{"formula": "alpha-tin monoxide", "sg": "P4/nmm", "case": "S at the O position", "xc": "HSE06", "remark": "this method missed its lab check", "only stable charge [e]": 0.00}
{"formula": "zinc-blende aluminum arsenide", "sg": "F-43m", "case": "Er at the Al position", "xc": "r²SCAN with HSE06 band edges", "remark": "a further charge may be stable", "only stable charge [e]": 0.00}
{"formula": "CuAu-ordered Ga0.5Al0.5As", "case": "Sc at the Ga position, chemically ordered alloy", "xc": "HSE06", "only stable charge [e]": 0.00}
{"formula": "ordered Ge0.25Si0.75", "sg": "P-4m2", "case": "Zr at the Ge position, chemically ordered alloy", "xc": "HSE06", "remark": "this method missed its lab check", "only stable charge [e]": 0.00}
{"formula": "rhombohedral antimony telluride", "case": "Y at the Sb position", "xc": "DD-RSH-CAM", "remark": "this method missed its lab check", "only stable charge [e]": 0.00}
{"formula": "Pb2ZrTiO6", "sg": "R3m", "case": "Hf on Ti's site", "xc": "HSE06", "only stable charge [e]": 0.00}
{"formula": "argutite (germanium dioxide)", "case": "Ti at the Ge position", "xc": "r²SCAN with HSE06 band edges", "remark": "a further charge may be stable; this method missed its lab check", "only stable charge [e]": 0.00}
{"formula": "2H-MoTe2", "sg": "P63/mmc", "case": "interstitial Si", "xc": "DD-RSH-CAM", "remark": "a lower state may be missing; this method missed its lab check", "only stable charge [e]": 0.00}
{"formula": "ZB indium arsenide", "case": "Al at the In position", "xc": "DD-RSH-CAM", "remark": "this method missed its lab check", "only stable charge [e]": 0.00}
{"formula": "3C-gallium phosphide", "case": "In at the Ga position", "xc": "HSE06", "only stable charge [e]": 0.00}
{"formula": "zinc-blende GeSi", "sg": "F-43m", "case": "Sn on Ge's site", "xc": "DD-RSH-CAM", "only stable charge [e]": 0.00}
{"formula": "bixbyite In2O3", "sg": "Ia-3", "case": "Er on In's site, on the 24d site with 6 O neighbours at a mean 2.19 Å", "xc": "r²SCAN with HSE06 band edges", "remark": "a further charge may be stable", "only stable charge [e]": 0.00}
{"formula": "zinc-blende cadmium sulfide", "sg": "F-43m", "case": "Zn at the Cd position", "xc": "r²SCAN with HSE06 band edges", "only stable charge [e]": 0.00}
{"formula": "boron carbide", "sg": "Cm", "case": "Na interstitial", "xc": "HSE06", "remark": "a lower state may be missing; the carriers may be the host's own; a further charge may be stable; this method missed its lab check", "only stable charge [e]": 1}
{"formula": "diamond-cubic germanium", "sg": "Fd-3m", "case": "substitutional Sn atom", "xc": "HSE06", "remark": "this method missed its lab check", "only stable charge [e]": 0.00}
{"formula": "cubic gallium arsenide", "case": "N at the As position", "xc": "HSE06", "only stable charge [e]": 0.00}